First-principles data

At the HSE06 on r2SCAN+rVV10 geometries level, 1L-NbOI2 (NbOI2-type) (ε_xx = ε_yy = +4%, uniform P → −P switching in a fixed cell) (remark: not checked against measurements; not at this method's own saddle) shows an energy barrier for polarization switching of 240.47 meV per 8-atom cell.